First-principles data

PBE gives Cd2SSe in R3m a ρ of 4.996 g/cm³, a ⟨d_NN⟩ of 2.598 Å, a cell length a of 4.287 Å, a unit-cell parameter c of 21.04 Å and a mean distance between the cadmium site and the 4 closest atoms of 2.628 Å.

PBE gives Pb2LaTaO6 (lead lanthanum tantalum oxide) in C2/m a ρ of 8.655 g/cm³, a ⟨d_NN⟩ of 2.146 Å, a cell length a of 10.15 Å, a cell parameter along the b axis of 5.969 Å, a unit-cell parameter c of 6.300 Å and a cell angle beta (conventional cell) of 123.4 deg.

r2SCAN predicts that Rb2BiNbO6 (rubidium bismuth niobium oxide) in Fm-3m has a ρ of 6.725 g/cm³, a ⟨d_NN⟩ of 2.195 Å, a cell length a of 8.251 Å and a mean distance between the bismuth site and the 6 closest atoms of 2.128 Å.

PBEsol gives ZrTaSi4 (zirconium tantalum silicide) in Amm2 a ρ of 6.875 g/cm³, a ⟨d_NN⟩ of 2.544 Å, a cell length a of 3.630 Å, a cell parameter along the b axis of 3.614 Å, a unit-cell parameter c of 14.15 Å and a mean distance between the tantalum site and the 10 closest atoms of 2.706 Å.

PBEsol gives CaS2SeZn2 in Imm2 a ρ of 3.742 g/cm³, a ⟨d_NN⟩ of 2.399 Å, a cell length a of 3.981 Å, a cell parameter along the b axis of 12.77 Å, a unit-cell parameter c of 5.481 Å and a mean distance between the calcium site and the 4 closest atoms of 2.751 Å.

PBEsol gives AlGa5P6 (aluminum gallium phosphide) in Cm a ρ of 3.851 g/cm³, a ⟨d_NN⟩ of 2.356 Å, a cell length a of 6.668 Å, a cell parameter along the b axis of 11.55 Å, a unit-cell parameter c of 6.668 Å and a cell angle beta (conventional cell) of 109.5 deg.

PBE+D3(BJ) predicts that β-CuI in P63mc has a ρ of 5.940 g/cm³, a ⟨d_NN⟩ of 2.581 Å, a cell length a of 4.206 Å, a unit-cell parameter c of 6.950 Å and a minimum pair distance r_min around Cu sites of 2.581 Å. Experiment gives it a = 4.31 Å (β (wurtzite), high-temperature phase, stable 402-440 C, high-temperature X-ray diffraction). Experiment gives CuI (marshite, F-43m) a density of 5.68 g/cm³ (measured specific gravity).

r2SCAN gives LaScO3 (lanthanum scandium oxide) in P3m1 a ρ of 5.595 g/cm³, a ⟨d_NN⟩ of 2.233 Å, a cell length a of 3.696 Å, a unit-cell parameter c of 17.45 Å and a mean distance between the scandium site and the 4 closest atoms of 2.149 Å. In the lab, LaScO3 (perovskite, Pnma) shows a density of 5.786 g/cm³ (from unit-cell volume).

LDA gives SnO2 (tin oxide) in P42/nmc a ρ of 7.517 g/cm³, a ⟨d_NN⟩ of 2.026 Å, a cell length a of 3.537 Å, a unit-cell parameter c of 5.322 Å and a mean distance between the tin site and the 8 closest atoms of 2.230 Å. Experiment gives SnO2 (tetragonal, P42/mnm) a density of 7 g/cm³.

PBEsol gives Ni2GeSi in Pmc21 a ρ of 7.259 g/cm³, a ⟨d_NN⟩ of 2.292 Å, a cell length a of 3.378 Å, a cell parameter along the b axis of 5.648 Å, a unit-cell parameter c of 5.230 Å and a mean distance between the nickel site and the 10 closest atoms of 2.506 Å.

PBEsol predicts that O2PbSeV in P4/mmm has a ρ of 7.954 g/cm³, a ⟨d_NN⟩ of 2.230 Å, a cell length a of 3.909 Å, a unit-cell parameter c of 5.044 Å and a mean distance between the vanadium site and the 4 closest atoms of 1.954 Å.

PBEsol gives α′-Ag3In (+0.5% biaxial strain in the (110) plane) a ρ of 10.22 g/cm³, a ⟨d_NN⟩ of 2.913 Å, a minimum first-shell distance around Ag of 2.913 Å, a longest Ag–X distance (X = first-shell neighbor) of 2.941 Å and a perpendicular strain ε_⊥ along the (110) normal of -0.449 %.

PBEsol predicts that MgScLuGe2 (magnesium scandium lutetium germanide) in Cmmm has a ρ of 6.583 g/cm³, a ⟨d_NN⟩ of 2.670 Å, a cell length a of 9.813 Å, a cell parameter along the b axis of 9.965 Å, a unit-cell parameter c of 4.019 Å and a mean distance between the scandium site and the 15 closest atoms of 3.226 Å.

PBEsol gives RbScRu2O6 (rubidium scandium ruthenium oxide) in I-42m a ρ of 6.221 g/cm³, a ⟨d_NN⟩ of 2.043 Å, a cell length a of 5.524 Å, a unit-cell parameter c of 7.499 Å and a mean distance between the rubidium site and the 20 closest atoms of 2.998 Å.

PBEsol predicts that Pb2Hg3Se5 (lead mercury selenide) in I-4m2 has a ρ of 7.217 g/cm³, a ⟨d_NN⟩ of 2.743 Å, a cell length a of 4.442 Å, a unit-cell parameter c of 32.91 Å and a mean distance between the selenium site and the 4 closest atoms of 2.769 Å.

PBEsol gives TaZrSi2 (tantalum zirconium silicide) in R-3m a ρ of 7.686 g/cm³, a ⟨d_NN⟩ of 2.585 Å, a cell length a of 3.691 Å, a unit-cell parameter c of 18.04 Å and a mean distance between the zirconium site and the 6 closest atoms of 2.655 Å.